DFT results

Within HSEsol, Fe2RuOsP4 in No. 6 is found to have a calculated band gap of 0.00 eV.

C24H15F6O8PSe8 in No. 2 (on the lattice of C24H15F6O8PS8) was studied in ωB97X (remark: doubtful), where its calculated band gap equals 3.27 eV.

Within HSE12s, Ga3N2As in No. 155 is found to have a calculated band gap of 2.51 eV.

Ba4Zn6TlSiSn8 in I-42m was studied in hybrid DFT (HSE06), where its calculated band gap equals 0.00 eV.